First-principles data

Within r2SCAN, the neutral point defect Vac_{O} in LaGeSbO6 (P312, No. 149) (μ_O at the O-rich limit) is found to have a formation enthalpy of 3.99 eV. the AuSi(001) surface (Cmcm, No. 63) was studied in r2SCAN, where its work function Φ equals 5.17 eV. Within r2SCAN, NaSr2O (Cmme, No. 67) is found to have a shear modulus G of 7 GPa and an E-modulus of 17 GPa. Within r2SCAN+rVV10, Pt2Ag3 (R-3m, No. 166) is found to have a net magnetization of 0.00 Bohr magnetons per atom. Within r2SCAN, silver aluminate (AgAlO2) (P6_3/mmc, No. 194) is found to have a shear modulus G of 64 GPa and an E-modulus of 171 GPa. the Y6GaSe5(131) surface (C2/m, No. 12) was studied in r2SCAN, where its work function Φ equals 2.77 eV. MgHgSe2 (P-4m2) was studied in r2SCAN+rVV10, where its smallest principal effective mass of holes equals 0.77 m₀, its largest principal effective mass of holes equals 1.07 m₀, its depth of the highest opposite-spin valence state below the valence band maximum equals 0.00 eV and its energy separation to the next band at the valence band maximum equals 0.00 eV. Within PET-MAD, on structures that it relaxed and DFT didn't, the orthorhombic gadolinium nickelate(121) surface (remark: on (121), O next to Ni, H to Ni and O) is found to have a ΔE‡(H2O* dissociation, MLIP//MLIP) of 0.22 eV and an ETS for H2O dissociation (relaxed and evaluated with an ML potential) of -0.89 eV. Within r2SCAN+rVV10, the KScO2(10-14) surface (R-3m, No. 166) is found to have a depth of the conduction band minimum below the vacuum level in semilocal DFT of 0.20 eV and a semi-local DFT ionization potential (IP) of 4.35 eV. The point defect Cd_{In} in indium monosulfide (InS) (Pnnm, No. 58) was studied in the study of a defect (r2SCAN, against HSE06's band edges, with one trapped carrier's self-interaction removed), where its dopant formation energy ΔEf at EF = E_VBM + Eg/2 equals 0.85 eV. Within HSE06, Cd3In2Se6 (R3, No. 146) is found to have a calculated Eg (direct) of 1.67 eV and a calculated electronic band gap Eg with SOC included of 1.53 eV. the La5CuBi3(11-20) surface (P6_3/mcm, No. 193) was studied in r2SCAN+rVV10, where its work function Φ equals 3.42 eV.